Calculated properties

LDA predicts that CdCs3Br5 (space group I4/mcm, #140) (using the Cs3ZnBr5 cell parameters) has an electron effective mass of 0.41 m_e.

PBE+D3(BJ) gives In4TeSe2S (space group P3m1, #156) (P3m1 ordering, 25% unlike pairs) a lattice constant a of 4.071 Å, a lattice constant c of 16.77 Å, a density of 5.360 g/cm³ and a mean distance to the nearest neighbour of 2.680 Å.

MACE-MPA-0 (machine-learned potential) gives PtNiSi2 (space group Pmn21) a volume of 13.8 Å³/atom.

HSE06 predicts that SnSiC2 (space group P-4m2) (+0.8% uniaxial strain along [100]) has a calculated smallest direct gap of 2.670 eV.